Crystal  Symmetry  System  Theory  Remark  Result
(10-11) Al1 Si2 Y1 surface  P-3m1  film 16.9 angstroms in thickness  r²SCAN+SOC  -  work function 4.29 eV
(100) La1 Mg2 Zn2 surface  I4/mmm  film 8.6 angstroms in thickness  HSE12  doubtful: it includes the strain energy of another functional's geometry  surface energy 0.95 J/m2
(001) Ge2 Hf3 Ni1 surface  Pnma  film 10.2 angstroms in thickness  PBEsol+DMFT  -  largest lasting moment of a d shell in the paramagnet 0.058 μB; largest instantaneous moment of a d shell 1.031 μB; mass enhancement of the quasiparticles 1.048
Hf3ZrS2Se6  P3m1  neutral Se vacancy (site 6 of 6), 36-atom cell, from the pure elements  MACE-MPA-0+D3(BJ) (machine-learned potential)  -  defect formation energy 2.59 eV
(001) Au3 Cu1 In1 surface  P21/c  film 8.3 angstroms in thickness  DFT-PBEsol  -  mean distance to the nearest neighbour 2.641 Å; distance between the film's outermost nuclei 7.119 Å; shortest distance between two atoms 2.546 Å
(100) Co1 Gd1 Si3 surface  I4mm  film 6.0 angstroms in thickness  DFT-r2SCAN  -  surface energy 1.39 J/m2
spinel ZnGa2O4  -  Zr at the Zn position (Zr_Zn), 1/8 substitution  DFT-r2SCAN  -  lattice constant a 8.416 Å; mean distance from the doped site to its 4 nearest neighbours 1.975 Å; change in volume per atom 3.193 %
Co2 Ir2 Ru1  -  (0001) thin film, approximately 10 Å thick, indexed in the unit cell of the ordered structure  DFT-r2SCAN  doubtful: the cell isn't fully relaxed  calculated band gap 0.00 eV
Cu2 Hf3 Rh1  -  (110) thin film, roughly 9 Å in thickness, a {110} face of the cubic parent, outermost copper substituted with nickel  DFT-HSE06  -  calculated band gap 0.00 eV
V5RuSi2  P-4m2  neutral Ru vacancy, 32-atom cell  DFT-r2SCAN  -  mean outward shift of the defect site's first shell of neighbours -0.010 Å; largest shift of a host atom 0.156 Å
AgZn2GaS4  I-42m  -  DFT-r2SCAN  -  energy of formation -0.82 eV/atom
CaSnSe2  P4/mmm  -  DFT-r2SCAN  -  elastic constant C44 18.44 GPa; Poisson's ratio (Hill average) 0.259; longitudinal speed of sound in a polycrystal 4.369 km/s; transverse speed of sound in a polycrystal 2.493 km/s; elastic Debye temperature 275.4 K
(101) Ir2 Ni1 surface  I4/mmm  film 10.4 angstroms in thickness  SevenNet-l3i5 (machine-learned potential)  -  surface energy 2.37 J/m2
Ba1 In2 Sb1  P4mm  neutral In on the Ba site (In_Ba), 32 atoms per supercell, pure elements as reference  r²SCAN+D4  -  defect formation energy 2.73 eV
Ta4Mo3  P6/mmm  -  r²SCAN+SOC  -  density of states within about 0.4 eV of the Fermi level 0.791 states/eV per atom
SrLaIn  P63/mmc  neutral In-on-Sr antisite, 36-atom cell, from the pure elements  DFT-HSE06  doubtful: it includes the strain energy of another functional's geometry  defect formation energy -0.19 eV
S3 Se5 Ta2 W2  Cm  -  vdW-DF-C09  -  density of states within about 0.4 eV of the Fermi level 0.349 states/eV per atom
Fe1 Ru1 Sc1 Zr1  F-43m  -  MACE-MPA-0 (machine-learned potential)  -  lowest optical phonon at the zone centre (negative if imaginary) 167.0 cm⁻¹
Ag3 Al4 Cu1 O8  R-3m  -  MACE-MPA-0 (machine-learned potential)  -  bulk modulus 162 GPa
(110) Fe1 Zn2 surface  I4/mmm  film 5.5 angstroms in thickness  DFT-r2SCAN  -  density of states within about 0.2 eV of the Fermi level 0.514 states/eV per atom; largest spin moment on one atom 2.924 μB
(010) Cu2 Hf1 S3 surface  P21/m  film 7.3 angstroms in thickness  r²SCAN+D3(BJ)  -  surface energy 0.73 J/m2
MgZn2O3  P-3m1  (10-10) surface, 10.4 Å film  DFT-HSE06  -  surface energy 2.46 J/m2
Ca1 Cr2 O8 Sr1  I-4m2  neutral F at an interstitial site (F_i), simulation box of 36 atoms  DFT-PBEsol  -  net spin moment of the cell 1 μB; largest spin moment on one atom 0.404 μB
As2 O6 Ra1  P-31m  -  optB86b-vdW  doubtful: it includes the strain energy of another functional's geometry  energy of formation -1.87 eV/atom